Relaxed structures from a DFT study of an In vacancy near the interface of Al2O3 on In-terminated InP(001)

They can include metastable forms and reference structures, such as a clean host or a free molecule. Learned potentials proposed many of the starting structures, and made any amorphous part.

A periodic cell (Al58H2In55O98P48, net moment 1 μB), relaxed in r2SCAN:
261
Lattice="11.8136 0 0 0 11.8136 0 0.3338 0.4991 31.6408" pbc="T T T"
In 0.521 0.14 0.063
In 8.963 3.069 0.123
O 7.899 10.855 0.12
In 2.756 3.325 0.237
In 11.506 6.291 0.156
In 6.069 0.029 0.46
In 8.923 9.223 0.913
In 2.923 9.07 0.956
P 4.527 4.749 1.561
P 7.425 1.775 1.707
P 10.285 4.633 1.688
P 1.558 1.699 1.821
P 1.363 7.392 1.839
P 7.313 7.473 1.766
P 10.661 10.763 1.858
P 4.539 10.6 2.035
In 8.977 0.286 3.21
In 11.814 3.17 3.191
In 5.905 3.26 3.162
In 3.064 6.054 3.235
In 8.845 6.065 3.26
In 0.054 9.086 3.326
In 2.974 0.292 3.404
In 5.968 8.958 3.384
P 1.557 4.576 4.691
P 10.376 7.54 4.724
P 7.515 10.533 4.687
P 4.557 1.737 4.753
P 10.381 1.736 4.771
P 7.397 4.605 4.768
P 4.433 7.539 4.813
P 1.565 10.512 4.825
In 6.014 0.174 6.196
In 11.847 0.2 6.232
In 3.012 3.134 6.236
In 0.087 6.071 6.185
In 8.934 9.041 6.219
In 8.893 3.153 6.271
In 5.952 6.075 6.276
In 3.012 9.036 6.324
P 1.549 1.644 7.713
P 7.455 1.626 7.742
P 4.481 4.582 7.742
P 10.432 4.612 7.706
P 1.531 7.51 7.745
P 7.455 7.572 7.712
P 4.543 10.523 7.72
P 10.396 10.504 7.716
In 3.026 0.157 9.197
In 5.956 3.094 9.217
In 11.889 3.115 9.207
In 3.005 6.022 9.245
In 8.963 6.1 9.178
In 5.989 9.029 9.227
In 11.858 9.006 9.197
In 8.927 11.955 9.235
P 7.497 4.586 10.619
P 4.481 1.619 10.707
P 10.451 1.601 10.692
P 4.514 7.507 10.671
P 10.415 7.537 10.721
P 1.538 10.473 10.65
P 7.465 10.478 10.741
P 1.539 4.543 10.755
In 8.961 3.116 12.108
In 6.047 6.043 12.129
In 2.978 8.954 12.115
In 11.899 6.065 12.223
In 8.948 8.997 12.238
In 11.904 11.913 12.2
In 5.958 11.965 12.2
In 2.983 3.014 12.256
P 7.495 1.669 13.59
P 4.562 4.547 13.566
P 4.453 10.402 13.566
P 10.41 4.549 13.666
P 1.561 7.536 13.708
P 7.473 7.497 13.698
P 10.446 10.457 13.731
P 1.568 1.455 13.792
In 11.805 2.994 15.13
In 5.992 3.094 15.091
In 3.275 6.156 15.061
In 5.877 8.962 15.109
In 8.914 11.995 15.1
In 8.924 5.964 15.198
In 11.9 8.959 15.285
In 2.995 11.592 15.29
P 1.901 4.302 16.258
P 4.798 1.218 16.418
P 7.296 10.627 16.479
P 10.277 1.671 16.705
P 7.34 4.582 16.698
P 10.456 7.428 16.719
P 4.288 7.775 16.706
P 1.317 10.433 17.073
In 3.124 2.539 17.59
In 8.862 9.084 17.67
In 6.195 6.611 17.811
O 0.577 7.308 18.074
In 8.735 3.05 18.215
In 11.929 0.506 18.266
In 1.464 5.535 18.29
O 1.743 9.658 18.381
In 6.098 12.035 18.447
O 7.245 8.167 18.679
O 1.501 1.984 18.83
O 4.423 3.366 19.029
O 7.678 1.445 19.206
H 9.572 4.003 19.388
Al 0.748 8.431 19.414
O 8.493 10.342 19.409
O 3.244 5.919 19.519
O 4.241 0.766 19.749
O 11.021 9.226 19.844
Al 4.609 4.873 19.85
O 5.992 5.936 19.866
O 0.75 4.519 19.974
Al 7.084 9.349 19.992
O 5.655 10.412 20.055
O 11.504 11.688 20.212
Al 1.141 2.829 20.317
Al 9.977 10.695 20.346
Al 4.384 2.363 20.561
O 2.147 8.286 20.674
O 11.756 7.088 20.778
Al 4.284 11.235 20.886
Al 7.881 1.414 20.995
O 11.377 2.443 20.999
Al 3.008 6.818 20.999
O 6.091 2.121 21.223
O 2.67 2.825 21.269
Al 0.363 5.539 21.344
O 9.467 0.521 21.355
O 7.082 8.271 21.438
O 4.728 4.093 21.454
Al 6.139 6.738 21.468
Al 10.794 8.397 21.512
O 8.412 3.074 21.714
O 9.454 9.679 21.714
Al 11.313 0.791 21.825
O 2.875 10.558 21.775
O 2.084 5.659 22.036
O 4.446 6.938 21.993
Al 10.181 3.256 22.094
Al 6.601 3.683 22.148
Al 1.991 9.124 22.246
O 7.266 11.949 22.181
O 10.817 4.914 22.313
O 4.341 0.456 22.419
Al 3.017 4.107 22.537
O 6.828 5.47 22.52
O 1.187 0.895 22.564
O 9.727 7.433 22.62
O 0.247 9.158 22.595
Al 8.355 8.638 22.742
Al 5.913 1.002 22.904
Al 8.899 11.536 23.038
Al 2.662 11.863 23.14
O 10.772 11.532 23.269
O 10.925 2.356 23.432
O 6.349 2.681 23.603
Al 10.154 6.038 23.583
O 2.731 8.12 23.561
O 1.553 3.767 23.688
O 4.114 4.755 23.79
Al 1.014 2.073 23.927
Al 3.725 6.585 23.869
O 8.457 10.036 23.934
Al 11.745 10.29 23.958
O 8.751 1.196 24.143
O 7.532 7.747 24.073
Al 7.13 6.059 24.221
O 1.774 10.473 24.198
O 8.847 5.23 24.412
O 2.782 1.271 24.492
O 11.633 6.381 24.524
O 6.142 0.455 24.656
O 5.225 6.892 24.75
Al 7.261 1.798 24.833
Al 1.105 5.137 24.809
Al 10.239 1.689 25.072
Al 2.349 8.992 25.073
Al 4.968 4.548 25.328
O 2.551 5.999 25.27
Al 8.11 8.988 25.337
O 12.035 1.482 25.391
O 6.701 4.797 25.385
O 10.959 9.607 25.372
O 6.315 9.603 25.607
O 9.404 7.642 25.758
Al 11.307 7.8 25.822
Al 8.455 4.186 25.884
Al 3.655 1.401 26.043
O 10.155 3.374 25.957
Al 5.365 8.179 25.986
O 4.561 2.974 26.096
Al 6.059 11.265 26.111
O 1.21 8.351 26.243
O 3.676 8.775 26.192
O 7.758 2.567 26.272
O 1.006 4.319 26.394
O 9.685 0.519 26.471
O 4.533 11.837 26.76
O 4.445 5.35 26.931
O 8.561 9.779 26.913
Al 10.236 10.568 26.858
Al 0.717 1.016 26.976
Al 2.58 5.12 27.089
Al 11.382 3.636 27.214
O 11.075 6.573 27.163
Al 9.307 6.687 27.232
O 6.548 7.463 27.167
O 12.02 11.215 27.203
O 2.36 1.461 27.291
O 8.613 5.096 27.423
O 6.908 12.134 27.445
Al 8.397 1.337 27.602
Al 2.57 8.147 27.616
Al 4.773 3.673 27.849
O 11.509 2.039 28.02
O 1.906 6.487 28.018
Al 5.531 6.355 28.187
O 3.034 3.834 28.323
Al 7.663 8.907 28.266
O 4.148 7.616 28.394
O 10.804 9.451 28.395
Al 12.082 6.186 28.524
O 4.855 2.118 28.611
O 6.125 4.658 28.572
O 6.092 9.704 28.616
Al 5.365 12.218 28.559
O 8.827 7.511 28.66
Al 0.398 10.402 28.734
O 8.547 2.726 28.765
O 11.683 4.477 28.788
O 1.997 9.57 28.758
Al 3.038 1.958 28.927
Al 7.849 4.297 28.888
O 9.206 12.172 29.039
O 3.669 11.985 29.347
Al 10.663 1.263 29.407
Al 5.139 8.568 29.51
Al 10.018 8.432 29.673
O 11.488 7.152 29.789
O 8.487 9.588 29.764
O 6.05 7.088 29.881
Al 3.001 10.518 29.927
O 11.8 11.747 29.865
Al 8.043 11.252 30.004
O 6.433 12.058 30.037
O 1.72 2.192 30.126
Al 0.558 3.537 30.162
O 8.083 4.866 30.596
O 10.902 2.529 30.704
O 4.131 9.364 30.659
H 4.255 3.058 30.826
O 1.276 4.776 31.189
O 10.362 8.438 31.428
O 2.08 10.813 31.387
In 6.754 6.239 31.622

A periodic cell (Al58H2In55O98P48, charge +2, net moment 1 μB), relaxed in r2SCAN:
261
Lattice="11.8136 0 0 0 11.8136 0 0.3338 0.4991 31.6408" pbc="T T T"
In 0.501 0.136 0.063
In 8.975 3.065 0.148
O 7.905 10.867 0.11
In 2.751 3.32 0.22
In 11.5 6.301 0.16
In 6.067 0.038 0.433
In 8.925 9.237 0.913
In 2.926 9.08 0.985
P 4.523 4.751 1.544
P 7.415 1.778 1.703
P 10.291 4.645 1.692
P 1.551 1.709 1.813
P 1.358 7.398 1.841
P 7.317 7.484 1.758
P 10.655 10.78 1.861
P 4.549 10.623 2.029
In 5.901 3.274 3.138
In 8.973 0.306 3.194
In 11.826 3.19 3.176
In 3.072 6.066 3.21
In 8.85 6.087 3.244
In 0.055 9.101 3.307
In 2.98 0.319 3.377
In 5.977 8.978 3.36
P 4.557 1.762 4.737
P 1.563 4.603 4.679
P 7.396 4.626 4.741
P 10.376 7.566 4.711
P 7.517 10.555 4.673
P 10.383 1.761 4.75
P 4.435 7.564 4.788
P 1.567 10.54 4.795
In 0.096 6.107 6.146
In 6.021 0.208 6.154
In 11.856 0.23 6.185
In 3.021 3.167 6.202
In 8.899 3.188 6.223
In 5.963 6.108 6.226
In 8.943 9.074 6.186
In 3.018 9.075 6.272
P 1.552 1.679 7.679
P 7.463 1.664 7.704
P 4.496 4.622 7.705
P 10.434 4.648 7.668
P 1.533 7.566 7.707
P 7.462 7.604 7.679
P 10.406 10.544 7.685
P 4.543 10.562 7.683
In 3.036 0.205 9.135
In 11.888 3.153 9.142
In 8.975 6.139 9.12
In 11.868 9.06 9.149
In 8.946 0.195 9.171
In 5.982 3.145 9.154
In 3.021 6.084 9.16
In 5.993 9.071 9.155
P 7.517 4.631 10.588
P 4.524 7.555 10.623
P 1.539 10.547 10.617
P 4.497 1.678 10.652
P 10.447 1.661 10.657
P 1.547 4.613 10.661
P 10.435 7.569 10.678
P 7.473 10.523 10.671
In 6.039 6.076 12.05
In 2.966 8.992 12.016
In 6.008 0.232 12.095
In 2.998 3.123 12.127
In 8.982 3.179 12.076
In 8.961 9.05 12.127
In 11.903 11.991 12.146
In 11.93 6.092 12.154
P 4.56 4.609 13.521
P 4.437 10.485 13.467
P 7.518 1.718 13.566
P 10.451 4.607 13.641
P 7.507 7.498 13.638
P 1.564 7.609 13.648
P 10.419 10.509 13.648
P 1.559 1.648 13.681
In 6.167 9.28 14.785
In 5.929 3.091 15.003
In 3.324 6.292 14.983
In 3.02 11.864 15.043
In 8.965 0.248 15.057
In 11.858 3.119 15.157
In 9.085 6.117 15.162
In 11.782 8.947 15.155
P 1.921 4.548 16.333
P 4.74 1.325 16.428
P 7.532 4.477 16.53
P 7.326 10.71 16.486
P 1.444 10.527 16.623
P 10.446 1.594 16.695
P 10.572 7.393 16.814
In 8.901 9.089 17.542
In 3.128 2.704 17.641
P 2.776 9.186 17.855
In 6.867 6.181 18.144
In 8.892 2.926 18.192
In 0.309 0.379 18.269
In 1.519 5.818 18.37
O 1.596 8.073 18.368
In 6.073 0.315 18.471
O 7.252 8.098 18.556
O 1.477 2.039 18.778
O 4.384 3.36 19.147
O 2.872 10.128 19.122
O 7.765 1.39 19.16
H 9.467 4.099 19.324
O 8.556 10.239 19.346
O 4.275 0.72 19.727
O 3.267 6.037 19.66
O 5.654 10.306 19.82
O 0.705 4.645 19.909
Al 0.82 8.461 19.92
Al 7.105 9.295 19.9
Al 4.537 4.843 20.003
O 6.004 5.849 19.987
O 11.123 9.29 19.954
Al 1.079 2.924 20.247
O 11.504 11.743 20.185
Al 4.006 10.88 20.308
Al 9.973 10.73 20.352
Al 4.337 2.251 20.755
O 11.795 7.108 20.762
Al 7.887 1.452 20.977
O 11.34 2.509 20.963
O 2.227 8.391 21.01
O 6.191 2.233 21.108
O 2.546 2.944 21.227
Al 3.032 6.869 21.211
O 9.455 0.508 21.331
Al 0.379 5.543 21.397
O 7.101 8.246 21.367
O 4.666 4.061 21.585
Al 6.153 6.737 21.577
Al 10.762 8.443 21.611
O 8.461 3.1 21.704
O 9.416 9.683 21.699
Al 11.295 0.851 21.844
O 3.121 10.677 21.907
Al 10.19 3.298 22.116
O 2.054 5.671 22.11
O 4.495 6.935 22.116
O 7.22 11.973 22.128
Al 6.649 3.691 22.151
O 4.219 1.17 22.326
O 10.818 4.956 22.342
O 1.18 0.932 22.539
Al 2.994 4.09 22.603
O 6.849 5.455 22.57
O 9.719 7.434 22.634
O 0.257 9.158 22.622
Al 2.086 9.311 22.567
Al 8.319 8.637 22.734
Al 5.878 1.064 22.846
Al 8.867 11.525 23.021
Al 2.787 12.142 22.984
O 10.758 11.512 23.239
O 10.911 2.312 23.401
O 6.401 2.682 23.582
O 1.522 3.757 23.744
Al 10.132 6.059 23.652
O 2.787 8.109 23.715
O 4.069 4.756 23.887
O 8.42 10.025 23.919
Al 0.984 2.057 23.963
Al 3.719 6.567 24.05
O 7.503 7.731 24.038
Al 11.717 10.288 23.992
O 8.726 1.155 24.131
O 1.749 10.37 24.179
Al 7.104 6.047 24.286
O 8.831 5.215 24.44
O 2.724 1.249 24.527
O 6.065 0.434 24.587
O 11.629 6.385 24.557
Al 7.231 1.751 24.823
Al 1.082 5.125 24.877
O 5.245 6.88 24.853
Al 10.201 1.646 25.085
Al 2.333 8.987 25.207
Al 8.085 8.972 25.337
O 11.991 1.425 25.392
Al 4.967 4.482 25.386
O 6.692 4.756 25.42
O 2.514 5.991 25.375
O 10.927 9.584 25.388
O 6.291 9.576 25.603
O 9.374 7.603 25.746
O 10.141 3.336 25.945
Al 8.438 4.141 25.898
Al 11.291 7.792 25.87
Al 3.619 1.368 26.068
O 4.559 2.915 26.126
Al 5.344 8.179 26.081
Al 6.011 11.247 26.067
O 7.746 2.516 26.258
O 1.177 8.336 26.338
O 3.657 8.762 26.314
O 0.976 4.281 26.44
O 9.654 0.476 26.462
O 4.49 11.788 26.74
O 8.533 9.736 26.919
Al 10.202 10.539 26.892
Al 0.682 0.982 26.991
O 4.435 5.294 26.976
Al 11.338 3.6 27.238
Al 2.561 5.079 27.154
O 11.045 6.543 27.178
Al 9.276 6.654 27.238
O 6.542 7.438 27.217
O 12 11.176 27.22
O 2.324 1.432 27.305
O 8.604 5.052 27.434
O 6.87 12.101 27.399
Al 8.366 1.29 27.594
Al 2.542 8.095 27.715
Al 4.763 3.624 27.895
O 11.468 2.001 28.026
O 1.875 6.436 28.087
Al 5.525 6.31 28.235
Al 7.625 8.863 28.277
O 3.021 3.784 28.362
O 10.768 9.426 28.406
Al 12.036 6.142 28.549
O 4.128 7.545 28.462
Al 5.34 12.15 28.549
O 4.835 2.056 28.624
O 6.12 4.611 28.611
O 6.043 9.673 28.605
O 8.807 7.479 28.666
O 8.544 2.678 28.757
O 11.632 4.438 28.812
O 1.957 9.522 28.821
Al 0.365 10.371 28.76
Al 3.016 1.905 28.944
Al 7.85 4.252 28.907
O 9.183 12.116 29.012
O 3.641 11.933 29.337
Al 10.618 1.235 29.418
Al 5.124 8.538 29.544
Al 9.986 8.404 29.684
O 11.437 7.118 29.8
O 8.441 9.544 29.778
O 6.067 7.074 29.902
O 11.762 11.721 29.881
Al 2.976 10.485 29.959
Al 8.029 11.216 30.004
O 6.421 12.015 30.019
O 1.696 2.153 30.139
Al 0.537 3.505 30.176
O 8.093 4.838 30.605
O 10.88 2.495 30.72
O 4.117 9.341 30.688
H 4.256 3.025 30.837
O 1.263 4.753 31.186
O 10.369 8.457 31.431
O 2.073 10.815 31.421
In 6.773 6.222 31.633

A periodic cell (Al58H2In55O98P48, charge -3), relaxed in r2SCAN:
261
Lattice="11.8136 0 0 0 11.8136 0 0.3338 0.4991 31.6408" pbc="T T T"
In 0.499 0.147 0.07
In 8.975 3.055 0.121
In 11.492 6.299 0.149
O 7.867 10.846 0.094
In 2.749 3.311 0.218
In 6.049 0.051 0.416
In 8.909 9.235 0.893
In 2.928 9.098 0.999
P 4.508 4.765 1.536
P 7.404 1.788 1.685
P 10.274 4.649 1.678
P 1.534 1.724 1.819
P 1.347 7.413 1.826
P 7.303 7.494 1.758
P 10.632 10.785 1.845
P 4.543 10.649 2.036
In 5.888 3.287 3.141
In 8.957 0.315 3.203
In 11.808 3.207 3.192
In 3.054 6.08 3.22
In 8.839 6.098 3.25
In 0.036 9.116 3.311
In 2.963 0.338 3.395
In 5.969 8.997 3.377
P 4.537 1.787 4.734
P 10.359 1.779 4.745
P 1.539 4.625 4.68
P 7.375 4.646 4.731
P 10.355 7.585 4.702
P 7.5 10.576 4.677
P 4.413 7.587 4.78
P 1.543 10.56 4.786
In 5.994 0.23 6.188
In 11.835 0.25 6.215
In 3.001 3.191 6.233
In 8.875 3.209 6.248
In 0.068 6.13 6.178
In 5.94 6.128 6.25
In 8.923 9.091 6.216
In 2.994 9.101 6.295
P 1.526 1.703 7.679
P 7.431 1.699 7.699
P 4.466 4.654 7.706
P 10.396 4.679 7.669
P 1.499 7.603 7.697
P 7.431 7.627 7.676
P 4.509 10.591 7.684
P 10.384 10.566 7.684
In 3.004 0.232 9.197
In 8.913 0.223 9.2
In 5.948 3.175 9.205
In 11.862 3.186 9.181
In 2.991 6.133 9.194
In 8.933 6.164 9.179
In 5.961 9.097 9.2
In 11.837 9.082 9.208
P 10.403 1.7 10.638
P 1.508 4.671 10.644
P 7.455 4.674 10.613
P 4.486 7.592 10.629
P 1.508 10.566 10.635
P 4.471 1.708 10.662
P 10.387 7.603 10.688
P 7.447 10.556 10.653
In 8.939 3.211 12.126
In 2.959 9.039 12.117
In 5.973 0.226 12.159
In 11.849 0.212 12.19
In 2.982 3.202 12.154
In 5.997 6.141 12.152
In 11.884 6.13 12.217
In 8.896 9.079 12.203
P 4.461 10.513 13.494
P 7.469 1.744 13.559
P 1.492 1.753 13.602
P 4.505 4.659 13.577
P 10.375 10.543 13.64
P 10.392 4.639 13.652
P 1.525 7.619 13.657
P 7.42 7.605 13.661
In 2.92 11.925 14.976
In 8.941 0.301 15.111
In 5.98 3.187 15.087
In 3.164 6.235 15.119
In 5.809 9.053 15.136
In 11.751 3.084 15.221
In 8.963 6.152 15.182
In 11.847 9.088 15.255
P 4.684 1.384 16.364
P 1.702 4.56 16.434
P 7.27 10.719 16.437
P 1.753 10.394 16.528
P 7.476 4.563 16.631
P 10.505 1.469 16.732
P 10.523 7.447 16.72
P 4.336 7.76 16.74
In 8.818 9.066 17.511
In 3.081 2.783 17.585
In 6.213 6.474 17.789
In 8.895 2.882 18.089
O 1.461 7.911 18.299
In 0.876 11.826 18.404
In 6.023 12.077 18.398
In 1.272 5.965 18.451
O 7.273 8.068 18.571
O 1.543 1.963 18.797
O 7.727 1.355 19.128
O 4.39 3.301 19.129
H 9.54 3.907 19.328
O 8.553 10.203 19.369
O 2.272 10.486 19.519
Al 1.287 8.973 19.622
O 4.292 0.67 19.747
O 3.21 5.908 19.677
O 5.511 10.194 19.789
O 0.691 4.56 19.941
Al 4.543 4.811 19.945
O 5.953 5.87 19.891
Al 7.044 9.268 19.851
O 11.347 9.294 19.94
O 11.482 11.76 20.122
Al 1.093 2.87 20.222
Al 10.063 10.617 20.265
Al 3.841 10.839 20.275
Al 4.338 2.22 20.703
Al 7.916 1.404 20.918
O 11.863 7.011 20.863
O 11.396 2.442 21.035
O 2.34 8.4 21.019
O 6.206 2.174 21.114
Al 3.009 6.822 21.141
O 2.561 2.907 21.228
O 9.481 0.479 21.347
Al 0.418 5.474 21.413
O 7.113 8.238 21.361
O 4.715 4.03 21.548
Al 6.147 6.715 21.459
Al 10.97 8.372 21.508
O 8.476 3.057 21.698
O 9.561 9.613 21.656
Al 11.333 0.748 21.751
Al 10.208 3.233 22.112
Al 6.656 3.676 22.083
O 4.49 6.888 22.103
O 3.227 10.662 22.058
O 7.248 11.955 22.135
O 2.108 5.634 22.177
O 4.221 1.234 22.351
O 10.863 4.867 22.38
O 6.879 5.451 22.502
O 1.192 0.881 22.558
Al 3.045 4.046 22.566
O 9.806 7.42 22.637
Al 8.417 8.596 22.65
Al 2.153 9.284 22.564
O 0.34 9.147 22.658
Al 5.901 1.091 22.769
Al 8.907 11.515 22.978
Al 2.83 12.151 22.995
O 10.793 11.518 23.267
O 10.912 2.355 23.489
O 6.441 2.701 23.556
Al 10.199 6.02 23.591
O 1.566 3.71 23.755
O 2.826 8.097 23.752
Al 0.951 2.041 23.931
O 4.108 4.725 23.858
Al 3.755 6.542 23.903
O 8.467 9.999 23.863
O 7.542 7.717 24.015
Al 11.758 10.268 23.978
O 8.746 1.112 24.157
Al 7.192 6.015 24.192
O 1.757 10.353 24.28
O 8.886 5.205 24.429
O 2.74 1.234 24.55
O 6.063 0.46 24.579
O 11.658 6.355 24.578
Al 7.25 1.757 24.774
Al 1.125 5.092 24.835
O 5.23 6.827 24.841
Al 10.224 1.632 25.07
Al 2.35 8.961 25.222
Al 8.116 8.964 25.27
O 12.013 1.436 25.415
Al 4.987 4.59 25.37
O 6.73 4.791 25.4
O 2.558 5.937 25.372
O 10.954 9.572 25.398
O 6.3 9.578 25.582
O 9.389 7.61 25.754
Al 11.31 7.765 25.841
Al 8.449 4.141 25.879
Al 3.656 1.407 26.042
O 10.129 3.313 25.996
Al 5.355 8.159 26.009
Al 6.032 11.261 26.033
O 4.567 2.986 26.126
O 7.738 2.513 26.239
O 0.984 4.282 26.438
O 1.196 8.306 26.37
O 3.68 8.736 26.351
O 9.683 0.474 26.491
O 4.528 11.826 26.749
O 8.538 9.736 26.886
Al 10.222 10.523 26.854
Al 0.727 0.973 26.98
O 4.455 5.339 27.008
Al 2.571 5.089 27.111
Al 11.366 3.58 27.225
O 11.048 6.539 27.182
Al 9.284 6.653 27.22
O 6.503 7.472 27.236
O 12.029 11.176 27.231
O 2.362 1.444 27.303
O 8.594 5.062 27.427
O 6.897 12.087 27.402
Al 8.377 1.305 27.572
Al 2.555 8.082 27.726
Al 4.774 3.652 27.876
O 11.52 1.991 28.046
O 1.888 6.42 28.097
Al 7.618 8.871 28.235
Al 5.505 6.338 28.254
O 3.031 3.799 28.36
O 10.776 9.429 28.407
Al 12.046 6.132 28.534
Al 5.351 12.17 28.515
O 4.856 2.082 28.618
O 6.115 4.639 28.64
O 8.801 7.482 28.647
O 4.106 7.552 28.551
O 6.059 9.701 28.636
O 8.515 2.69 28.754
O 11.632 4.43 28.808
O 1.97 9.525 28.848
Al 0.378 10.363 28.756
Al 3.038 1.928 28.928
Al 7.845 4.272 28.891
O 9.183 12.143 29.038
O 3.656 11.951 29.335
Al 10.647 1.214 29.406
Al 5.139 8.563 29.564
Al 9.978 8.406 29.66
O 8.448 9.554 29.749
O 11.44 7.109 29.791
O 6.088 7.102 29.922
O 11.776 11.704 29.893
Al 2.991 10.508 29.964
Al 8.01 11.22 29.977
O 6.414 12.044 30.007
O 1.722 2.158 30.141
Al 0.548 3.497 30.155
O 8.104 4.852 30.598
O 10.896 2.481 30.713
O 4.144 9.383 30.712
H 4.273 2.995 30.87
O 1.264 4.743 31.179
O 10.353 8.45 31.413
O 2.093 10.844 31.43
In 6.777 6.224 31.637
